DFT results

| Crystal | Space group | System | Method | Result |
|---|---|---|---|---|
| Al6BiSbTe4 | P4/nmm | 2 + 2 superlattice | r²SCAN | density of states within about 0.4 eV of the Fermi energy 0.324 states/eV per atom |
| ZnCo4Hf | No. 216 | - | HSE | calculated E_gap 0.00 eV |
| InPdV4 | No. 65 | - | r²SCAN | ΔE_f -0.14 eV atom⁻¹ |
| NiCoPt4 | No. 123 | (1,1) superlattice | SevenNet-l3i5 (machine-learned potential) | bulk modulus K 217 GPa |